First-principles data

Au on the Pd(100) seed (+2% strain, 2 ML/s deposition at 400 K)
functional: PBE barriers and bonds in kinetic Monte Carlo
log₁₀ of the surface density of islands in 1/cm²: 12.71
exposed seed area fraction after 1 ML of deposition: 3.47 %